{"compound": "monoclinic Zr4S2SeTe5", "space_group": "Pm, no. 6", "method": "rev-vdW-DF2", "volume [Å³ per atom]": 28}
{"compound": "hexagonal Na5AgTe3", "space_group": "P-62m, no. 189", "method": "PET-OMat-S (machine-learned potential)", "volume [Å³ per atom]": 34}